Calculations on a vacuum-separated Hf$_{0.5}$Zr$_{0.5}$O$_2$ (100) slab containing 8 cation planes and constructed from the tetragonal structure (space group P42/nmc) (Miller indices referred to a 3.6 × 3.6 × 5.2 Å cell, alternating Hf and Zr planes, under +1.5% biaxial strain, clean surfaces) with r2SCAN+rVV10 (remark: not checked against measurements; the film left that phase as it relaxed, and what it became depends on the search) yield a mean bond length in cation layer 1 (counted from the surface, mean of both faces) of 2.112 Å, a mean bond length in cation layer 2 (counted from the surface, mean of both faces) of 2.136 Å, a mean bond length in cation layer 3 (counted from the surface, mean of both faces) of 2.114 Å and a mean bond length in cation layer 4 (counted from the surface, mean of both faces) of 2.123 Å. Calculations on a free-standing (100) film of 6 cation layers cut from rutile (P42/mnm) TiO2 (at +2% biaxial strain, bare) with r2SCAN+rVV10 (remark: not checked against measurements) yield a mean bond length in cation layer 1 (counted from the surface, mean of both faces) of 1.884 Å, a mean bond length in cation layer 2 (counted from the surface, mean of both faces) of 1.944 Å and a mean bond length in cation layer 3 (counted from the surface, mean of both faces) of 1.957 Å.